Crystal & Space group & Case & Theory & Remark & Result \\
\hline
Ti$_{2}$CN & I4$_{1}$/amd & Zr diffusion by exchange with a vacancy, ordered alloy, substitutional on the Ti site, paired with a Ti vacancy & optB86b-vdW on r²SCAN geometries & the same calculation in r2SCAN missed its lab check & activation energy of diffusion at a fixed vacancy concentration 4.53 eV \\
seventh transition state in the aqueous cleavage of the Si-N bond of Si(OSiH3)(NH2)2-NHSiH3 (a cluster model of silicon oxynitride) by H3PO4 with H3O⁺ & - & 3 further explicit waters, etchant at 1 mol/L, its parts already together, associative path; at this point: Si-N breaks & ωB97M-V/SMD//B3LYP-D4 & - & WBI of the Si–N bond to the leaving group 0.09; IAO atomic charge at the Si centre 1.83 e; IAO charge on the leaving N -1.01 e \\
AlN & - & Ca atom occupying an Al lattice site neighboring a Ge atom occupying an Al lattice site (CaAl–GeAl), charge -1, spin 1/2, about C1 symmetry, nucleus: Ca with 5 N at 2.19 to 2.96 Å, part of the defect, 3.28 Å from the atom with the most spin & r²SCAN on HSE06 geometries & this charge is never the stable one; the isotropic part lacks core polarization & isotropic hyperfine coupling constant a$_{iso}$ of ⁴³Ca -0.02 MHz; anisotropic ⁴³Ca hyperfine constant b (A∥ = a + 2b) -0.12 MHz \\
amorphous In-Ga-Zn oxide (In:Ga:Zn = 2:2:1) & - & O atom (of a hydroxyl; neighbours Ga at 1.87 Å (which has 4 O), Ga at 2.05 Å (5 O); H at 0.997 Å; 1.0 Å from the defect) at interstitial H (charge +1; as a hydroxyl; nearest metals Ga at 2.2 Å, Ga at 2.5 Å, Ga at 2.7 Å, In at 2.8 Å and Ga at 3.3 Å), 1 eV broadening, energy scale calibrated to ZnO's measured peak & r²SCAN with a full core hole & not checked against measurements; a learned potential made the glass & oxygen K-edge photoabsorption cross section at peak 1 of 3 1.04 Mb; absolute height of the 2nd of 3 peaks in the oxygen K-edge absorption spectrum 1.25 Mb; O K-edge NEXAFS cross section at the 3rd of 3 maxima 0.85 Mb \\